1. Ga4ZnON4 [P6_3mc]: HSE n-type Fermi surface complexity factor Nv*K* from HSE06 1, smallest principal electron effective mass (HSE06) 0.20 m_0, effective mass m* of electrons along the axis of largest mass from the HSE06 hybrid functional 0.23 m_0, smallest HSE06 direct gap between the first and second conduction bands near the band edge 0.38 eV, assured HSE06 conduction-band complexity factor 1, assured electron density-of-states effective mass (HSE06) 0.22 m_0
2. Ti3Ge [Cmcm]: r²SCAN vF 2.11 10⁵ m/s
3. Pb2Sr [Pnma]: r²SCAN volume 35.2 Å³/atom
4. (01-12) Nb7Zr surface [R-3m], same orientation, cut at a different position: r²SCAN surface energy 2.06 J m⁻²
5. PdPt2Al6 [P-3m1]: r²SCAN E_form -0.85 eV/atom
6. CaPb5 [Cmmm], (010) surface: r²SCAN surface energy 0.30 J m⁻²
7. Ca2GeTeO7 [Imma], carriers: both: HSE06 with spin-orbit coupling where it matters, over all directions electron effective mass 0.36 m_0
8. In6S7 [P2_1/m]: strained cells' levels (r2SCAN, without spin-orbit coupling) valence-band deformation potential 4.2 eV